| Crystal | Space group | Theory | Remark | E_form [eV atom⁻¹] |
|---|---|---|---|---|
| Mg₂La₂Sb₂P | #139 | PBEsol | - | -0.89 |
| BaZn₂O₃ | #71 | RPA@r2SCAN | - | -2.11 |
| In3AlN3Sb | P3m1 | r²SCAN | - | -0.31 |
| Cu₃Pb | #166 | PBEsol | - | 0.13 |
| TiRh₄Al₅ | #123 | r²SCAN | - | -1.02 |
| Sc₃HfCd₄ | #123 | r²SCAN | - | -0.24 |
| Ga₂B₂N₃Sb | #156 | r2SCAN+rVV10 | - | -0.05 |
| La2MnCuSi4 | Amm2 | MS-B86bl | doubtful: it includes the strain energy of another functional's geometry | -0.53 |
| Co5Hg | Cmmm | MACE-MPA-0 (machine-learned potential) | - | 0.27 |
| Zn₂Sn₂Se₃Te | #99 | HSE06 | doubtful: it includes the strain energy of another functional's geometry | -0.37 |
| LiZnBN₂ | #119 | r²SCAN | - | -0.72 |
| Ni₂Au₄Cu₃Sn₃ | #156 | PET-OMat-S (machine-learned potential) | - | 0.01 |